[LDA] Mg2Rh3In (Cmmm), (010) surface, 13.2 Å film (remark: doubtful: it includes the strain energy of another functional's geometry): specific surface energy = 1.93 J/m^2